aqueous-phase Si–N bond breaking by H2SO4 in silicon nitride modeled by the Si(OH)3-N(SiH3)2 cluster, 3 further explicit waters, etchant at 1 mol/L, its parts already together, associative path
functional: PBE0-D3(BJ)/SMD//B3LYP-D4
remark: this method missed its lab check; the change with temperature is unreliable; ωB97M-V's Si-N barriers are far below those from measured etch rates
log10(k_Eyring/s⁻¹) per bond at 80 °C with 1 mol/L pre-associated etchant: 4.3
log10(k_Eyring/s⁻¹) per bond at 160 °C with 1 mol/L pre-associated etchant: 4.0

the aqueous cleavage of the Zr-N bond of Zr(OH)3-NHZr(OH)3 (a cluster model of the oxidised surface of a nitride of Zr) by HF, 3 further explicit waters, etchant at 1 mol/L, a path on which the metal first binds the new group
functional: LC-ωPBE-D3(BJ)/SMD//B3LYP-D4
remark: this method missed its lab check; the change with temperature is unreliable; rough, as its top isn't a saddle; the metal has fewer neighbors than in many solids, so may react far more easily than its film; the metal may hold too few waters; ωB97M-V's barriers on metals are below measured ones; forms with a further bridge, which can be much lower, were left out
log10 of the pseudo-first-order Eyring rate constant per bond in s⁻¹ at 80 °C and 1 mol/L etchant: 5.3

Ge(SiH3)3-H + HF2⁻ (aqueous Ge-H cleavage, SiGe cluster model), 3 further explicit waters, etchant at 1 mol/L, direct path with no adduct
functional: ωB97M-V/C-PCM//B3LYP-D4
remark: this method missed its lab check; the change with temperature is unreliable; ωB97M-V's barriers for Ge and SiGe are far above those from measured etch rates
log10 of the pseudo-first-order Eyring rate constant per bond in s⁻¹ at 80 °C and 1 mol/L etchant: -10.0

the aqueous cleavage of the Ga-P bond of Ga(OH)2(H2O)-PH2 (a cluster model of GaP) by water, 4 further explicit waters, in pure water, hydrolysis
functional: PBE0-D3(BJ)/SMD//B3LYP-D4
remark: this method missed its lab check; the change with temperature is unreliable; the metal has fewer neighbors than in many solids, so may react far more easily than its film; the metal may hold too few waters; ωB97M-V's barriers on metals are below measured ones
lg(k/s⁻¹) per bond from Eyring theory in pure H2O at 80 °C: 3.4
lg(k/s⁻¹) per bond from Eyring theory in pure H2O at 160 °C: 4.3

the aqueous oxidation of the Si-H bond of Si(GeH3)2(OH)-H (a cluster model of SiGe) by HO2⁻, 3 further explicit waters, etchant at 1 mol/L, multistep oxidation
functional: ωB97M-V/C-PCM//B3LYP-D4
remark: this method missed its lab check; the change with temperature is unreliable; probably too high, as this functional overestimates saddles with a long O-O bond
log10 of the pseudo-first-order Eyring rate constant per bond in s⁻¹ at 80 °C and 1 mol/L etchant: 2.3

Si–N bond cleavage in the silicon nitride cluster model SiF3-N(SiH3)2 by two HF molecules in aqueous solution, 3 further explicit waters, etchant at 1 mol/L, its parts already together, associative path
functional: ωB97M-V/C-PCM//B3LYP-D4
remark: this method missed its lab check; the change with temperature is unreliable; ωB97M-V's Si-N barriers are far below those from measured etch rates
log10(k_Eyring/s⁻¹) per bond at 80 °C with 1 mol/L pre-associated etchant: 3.6

aqueous-phase attack of the OH⁻ ion that cleaves the Si–N bond of Si(NHSiH3)2(NH2)-NH2 (a cluster representing silicon nitride), 3 further explicit waters, etchant at 1 mol/L, associative path
functional: DLPNO-CCSD(T)/CBS//B3LYP-D4 plus ωB97M-V/SMD solvation
remark: this method missed its lab check; the change with temperature is unreliable; ωB97M-V's Si-N barriers are far below those from measured etch rates
log10 of the pseudo-first-order Eyring rate constant per bond in s⁻¹ at 80 °C and 1 mol/L etchant: 1.5

breaking of the silicon-silicon bond in SiHF2-SiH3 (a molecular model of silicon) by the F⁻ ion in water, 3 further explicit waters, etchant at 1 mol/L, associative path
functional: ωB97M-V/C-PCM//B3LYP-D4
remark: this method missed its lab check; the change with temperature is unreliable
log10 of the pseudo-first-order Eyring rate constant per bond in s⁻¹ at 80 °C and 1 mol/L etchant: 3.4

Si-Si bond cleavage in SiH(SiH3)2-SiH3 (a cluster model of silicon) by NH2O⁻ in aqueous solution, 3 further explicit waters, etchant at 1 mol/L, associative path
functional: r2SCAN-D4/SMD//B3LYP-D4
remark: this method missed its lab check; the change with temperature is unreliable
log10 of the pseudo-first-order Eyring rate constant per bond in s⁻¹ at 80 °C and 1 mol/L etchant: 0.8

Ga-P bond breaking by HCl(aq) in GaP modeled as a Ga(OH)2(H2O)-PH2 cluster, 3 further explicit waters, etchant at 1 mol/L, its parts already together, a path on which the metal first binds the new group
functional: LC-ωPBE-D3(BJ)/SMD//B3LYP-D4
remark: this method missed its lab check; the change with temperature is unreliable; the metal has fewer neighbors than in many solids, so may react far more easily than its film; the metal may hold too few waters; ωB97M-V's barriers on metals are below measured ones
log10(k_Eyring/s⁻¹) per bond at 80 °C with 1 mol/L pre-associated etchant: 3.6

cleavage of the B–N bond by aqueous OH⁻ in the B(OH)2-NHSiH3 cluster model of SiBN, 3 further explicit waters, etchant at 1 mol/L, associative path
functional: ωB97M-V/C-PCM//B3LYP-D4
remark: this method missed its lab check; the change with temperature is unreliable
log10 of the pseudo-first-order Eyring rate constant per bond in s⁻¹ at 80 °C and 1 mol/L etchant: 3.0

the aqueous cleavage of the Si-O bond of Si(OSiH3)2(CH3)-OSiH3 (a cluster model of a low-k organosilicate) by HO2⁻ (keeping its O-O bond), 3 further explicit waters, etchant at 1 mol/L, associative path
functional: PBE0-D3(BJ)/SMD//B3LYP-D4
remark: this method missed its lab check; the change with temperature is unreliable
log10 of the pseudo-first-order Eyring rate constant per bond in s⁻¹ at 80 °C and 1 mol/L etchant: 2.2

Si–N bond cleavage in the silicon nitride cluster model Si(NH2)2(OH)-NHSiH3 by HF with H3PO4 in aqueous solution, 3 further explicit waters, etchant at 1 mol/L, its parts already together, associative path
functional: LC-ωPBE-D3(BJ)/SMD//B3LYP-D4
remark: this method missed its lab check; the change with temperature is unreliable; the vibrations don't confirm a saddle; probably overstates the barrier, as another protonated group would leave first; ωB97M-V's Si-N barriers are far below those from measured etch rates
log10(k_Eyring/s⁻¹) per bond at 80 °C with 1 mol/L pre-associated etchant: 1.9
log10(k_Eyring/s⁻¹) per bond at 160 °C with 1 mol/L pre-associated etchant: 4.1

Ge-Sn bond oxidation in an aqueous medium with HO2⁻ as the oxidant (GeSn represented by a Ge(OH)3-SnH3 cluster), 3 further explicit waters, etchant at 1 mol/L, multistep oxidation
functional: PBE0-D3(BJ)/SMD//B3LYP-D4
remark: this method missed its lab check; the change with temperature is unreliable
log10 of the pseudo-first-order Eyring rate constant per bond in s⁻¹ at 80 °C and 1 mol/L etchant: 3.9

oxidation of the Si–H bond in Si(OH)3-H by HO2⁻ in water, 3 further explicit waters, etchant at 1 mol/L, multistep oxidation
functional: LC-ωPBE-D3(BJ)/SMD//B3LYP-D4
remark: this method missed its lab check; the change with temperature is unreliable
log10 of the pseudo-first-order Eyring rate constant per bond in s⁻¹ at 80 °C and 1 mol/L etchant: -0.3

Si-O bond-breaking reaction of water with the borosilicate glass model SiF3-OB(OH)2 in aqueous solution, 3 further explicit waters, in pure water, associative path
functional: PBE0-D3(BJ)/SMD//B3LYP-D4
remark: this method missed its lab check; the change with temperature is unreliable
lg(k/s⁻¹) per bond from Eyring theory in pure H2O at 80 °C: 7.0
lg(k/s⁻¹) per bond from Eyring theory in pure H2O at 160 °C: 6.8

cleavage of the Si–Ge bond by aqueous HF2⁻ in the SiH2(OH)-Ge(SiH3)3 cluster model of SiGe, 3 further explicit waters, etchant at 1 mol/L, associative path
functional: PBE0-D3(BJ)/SMD//B3LYP-D4
remark: this method missed its lab check; the change with temperature is unreliable; rough, as its top isn't a saddle; ωB97M-V's barriers for Ge and SiGe are far above those from measured etch rates
log10 of the pseudo-first-order Eyring rate constant per bond in s⁻¹ at 80 °C and 1 mol/L etchant: 1.5

H3O⁺-assisted cleavage of the Si–N bond by HF in water for the Si(NH2)3-NHCH3 cluster model of SiCN, 3 further explicit waters, etchant at 1 mol/L, its parts already together, associative path
functional: LC-ωPBE-D3(BJ)/SMD//B3LYP-D4
remark: this method missed its lab check; the change with temperature is unreliable; probably overstates the barrier, as another protonated group would leave first; ωB97M-V's Si-N barriers are far below those from measured etch rates
log10(k_Eyring/s⁻¹) per bond at 80 °C with 1 mol/L pre-associated etchant: 6.4

the aqueous cleavage of the Si-O bond of Si(OSiH3)2F-OSiH3 (a cluster model of SiO2) by water (helped by NH4⁺), 3 further explicit waters, etchant at 1 mol/L, associative path
functional: r2SCAN-D4/SMD//B3LYP-D4
remark: this method missed its lab check; the change with temperature is unreliable
log10 of the pseudo-first-order Eyring rate constant per bond in s⁻¹ at 80 °C and 1 mol/L etchant: 2.0

Si-Sn bond breaking by HF(aq) in SiGeSn modeled as a SiF3-SnH3 cluster, 3 further explicit waters, etchant at 1 mol/L, associative path
functional: LC-ωPBE-D3(BJ)/SMD//B3LYP-D4
remark: this method missed its lab check; the change with temperature is unreliable
log10 of the pseudo-first-order Eyring rate constant per bond in s⁻¹ at 80 °C and 1 mol/L etchant: -0.7

Si-O bond breaking by HF(aq) in SiO2 modeled as a Si(OSiH3)(OH)2-OSiH3 cluster, 3 further explicit waters, etchant at 1 mol/L, associative path
functional: PBE0-D3(BJ)/SMD//B3LYP-D4
remark: this method missed its lab check; the change with temperature is unreliable
log10 of the pseudo-first-order Eyring rate constant per bond in s⁻¹ at 80 °C and 1 mol/L etchant: 2.7

the aqueous cleavage of the Ge-O bond of Ge(OH)3-OSi(OH)3 (a cluster model of SiGe's oxide) by OH⁻, 3 further explicit waters, etchant at 1 mol/L, associative path
functional: PBE0-D3(BJ)/SMD//B3LYP-D4
remark: this method missed its lab check; the change with temperature is unreliable
log10 of the pseudo-first-order Eyring rate constant per bond in s⁻¹ at 80 °C and 1 mol/L etchant: 8.8

Si-N bond breaking by HF(aq) in SiCN modeled as a Si(CH3)2(NH2)-NHSiH3 cluster, 3 further explicit waters, etchant at 1 mol/L, associative path
functional: r2SCAN-D4/SMD//B3LYP-D4
remark: this method missed its lab check; the change with temperature is unreliable; probably overstates the barrier, as another protonated group would leave first; ωB97M-V's Si-N barriers are far below those from measured etch rates
log10 of the pseudo-first-order Eyring rate constant per bond in s⁻¹ at 80 °C and 1 mol/L etchant: 6.0

the aqueous cleavage of the Si-N bond of Si(NHSiH3)(NH2)2-NH2 (a cluster model of silicon nitride) by acid hydrolysis with H3O⁺, 3 further explicit waters, etchant at 1 mol/L, associative path
functional: ωB97M-V/C-PCM//B3LYP-D4
remark: this method missed its lab check; the change with temperature is unreliable; ωB97M-V's Si-N barriers are far below those from measured etch rates
log10 of the pseudo-first-order Eyring rate constant per bond in s⁻¹ at 80 °C and 1 mol/L etchant: 8.3
log10 of the pseudo-first-order Eyring rate constant per bond in s⁻¹ at 160 °C and 1 mol/L etchant: 8.7

OH⁻-induced Si–C bond scission in Si(CH3)3–CH3 (low-k OSG cluster model) in aqueous solution, 3 further explicit waters, etchant at 1 mol/L, direct path with no adduct
functional: r2SCAN-D4/SMD//B3LYP-D4
remark: this method missed its lab check; the change with temperature is unreliable; B3LYP-D4 and ωB97M-V disagree, so the saddle may be misplaced
log10 of the pseudo-first-order Eyring rate constant per bond in s⁻¹ at 80 °C and 1 mol/L etchant: -14.2

Mo–O bond-breaking reaction of MoO2(OH)-OMoO2OH (MoO3 cluster model) in water with NH2OH as the O-nucleophile, 3 further explicit waters, etchant at 1 mol/L, a path on which the metal first binds the new group
functional: ωB97M-V/C-PCM//B3LYP-D4
remark: this method missed its lab check; the change with temperature is unreliable; rough, as its top isn't a saddle; the metal has fewer neighbors than in many solids, so may react far more easily than its film; the metal may hold too few waters; ωB97M-V's barriers on metals are below measured ones; forms with a further bridge, which can be much lower, were left out
log10 of the pseudo-first-order Eyring rate constant per bond in s⁻¹ at 80 °C and 1 mol/L etchant: 4.9

the aqueous cleavage of the Si-C bond of Si(OH)3-CH2SiH3 (a cluster model of SiC or SiCO) by HF2⁻, 6 further explicit waters, etchant at 1 mol/L, associative path
functional: LC-ωPBE-D3(BJ)/SMD//B3LYP-D4
remark: this method missed its lab check; the change with temperature is unreliable
log10 of the pseudo-first-order Eyring rate constant per bond in s⁻¹ at 80 °C and 1 mol/L etchant: -12.7

SiGe cluster model SiH(GeH3)2-H undergoing Si-H oxidation by aqueous HO2⁻, 3 further explicit waters, etchant at 1 mol/L, multistep oxidation
functional: ωB97M-V/C-PCM//B3LYP-D4
remark: this method missed its lab check; the change with temperature is unreliable
log10 of the pseudo-first-order Eyring rate constant per bond in s⁻¹ at 80 °C and 1 mol/L etchant: -0.2

Si-N bond breaking by H2O (aqueous, Si3N4 cluster model SiF3-NHSiH3), 3 further explicit waters, in pure water, associative path
functional: ωB97M-V/C-PCM//B3LYP-D4
remark: this method missed its lab check; the change with temperature is unreliable; ωB97M-V's Si-N barriers are far below those from measured etch rates
lg(k/s⁻¹) per bond from Eyring theory in pure H2O at 80 °C: 7.0
lg(k/s⁻¹) per bond from Eyring theory in pure H2O at 160 °C: 6.7

the aqueous cleavage of the Si-Ge bond of Si(OH)3-GeH3 (a cluster model of SiGe) by F⁻, 3 further explicit waters, etchant at 1 mol/L, associative path
functional: PBE0-D3(BJ)/SMD//B3LYP-D4
remark: this method missed its lab check; the change with temperature is unreliable; ωB97M-V's barriers for Ge and SiGe are far above those from measured etch rates
log10 of the pseudo-first-order Eyring rate constant per bond in s⁻¹ at 80 °C and 1 mol/L etchant: 5.1

aqueous cleavage of the Hf-O bond of Hf(OH)3-OTi(OH)3 (a cluster model of doped or mixed HfO2) by water, 3 further explicit waters, in pure water, hydrolysis
functional: r2SCAN-D4/SMD//B3LYP-D4
remark: this method missed its lab check; the change with temperature is unreliable; the metal has fewer neighbors than in many solids, so may react far more easily than its film; the metal may hold too few waters; ωB97M-V's barriers on metals are below measured ones; forms with a further bridge, which can be much lower, were left out
lg(k/s⁻¹) per bond from Eyring theory in pure H2O at 80 °C: 2.6
lg(k/s⁻¹) per bond from Eyring theory in pure H2O at 160 °C: 4.3

HF attack on cyclic Si(OH)2O(SiH2O)2 (a molecular model of strained SiO2) in aqueous solution with cleavage of the Si–O bond at Si(OH)2-O, 3 further explicit waters, etchant at 1 mol/L, associative path
functional: LC-ωPBE-D3(BJ)/SMD//B3LYP-D4
remark: this method missed its lab check; the change with temperature is unreliable
log10 of the pseudo-first-order Eyring rate constant per bond in s⁻¹ at 80 °C and 1 mol/L etchant: 3.4